DFT results

At the r2SCAN+U level, a chemically disordered alloy of CaV<sub>0.75</sub>Ti<sub>0.25</sub>O<sub>3</sub> in Pnma shows a formation energy of -3.07 eV/atom. According to HSE06, the calcium–silicon complex (Ca<sub>Hf</sub>–Si<sub>Hf</sub>) in monoclinic hafnium oxide in P2<sub>1</sub>/c (remark: the host may rearrange around Ca_Hf–Si_Hf(0)) has a transition level above valence band (0/-2) of 1.57 eV and a transition level below conduction band (0/-2) of 4.12 eV. According to DD-RSH-CAM, Li on Mg's site in chalcopyrite MgSiP2 in I-42d (remark: further charges may be stable) has a transition level above valence band (0/-1) of 0.48 eV and a transition level below conduction band (0/-1) of 1.70 eV. At the r2SCAN+rVV10 level, AgCuTiTe<sub>3</sub>(4 0 -1) surface in C2/m (AgTe termination above Te, from the bulk band edges) shows an ionization energy of 4.68 eV. According to r2SCAN, Cu and Pd on each other's sites in L12 PdCu3 in Pm-3m (charge: 0) has an energy to exchange two nearby atoms of 0.33 eV. At the HSE06 level, manganese at the tantalum position (Mn<sub>Ta</sub>) in KNaNdTaO<sub>5</sub> in P4/nmm (remark: further charges may be stable; 4f levels left out) shows a transition level above valence band (+1/0) of 0.75 eV, a transition level below conduction band (+1/0) of 4.22 eV, a transition level above valence band (0/-1) of 1.56 eV, a transition level below conduction band (0/-1) of 3.41 eV, a transition level above valence band (-1/-2) of 3.42 eV and a transition level below conduction band (-1/-2) of 1.55 eV. At the HSE06 level, the (112) surface of Cu2O in I41/amd (ending in Cu over O, from the bulk band edges) shows an electron affinity of 5.04 eV. Experiment gives Cu2O (Pn-3m) an electron affinity of 3.1 eV (approximate value). According to r2SCAN, Pr<sub>2</sub>Tl(0 0 1) surface in Pmmn (half a layer of Pr termination above Pr and, on the other side, half a layer of Pr termination above PrTl) has a mean surface energy of 0.91 J/m² and a mean tensile surface stress averaged over directions of 0.9 N/m.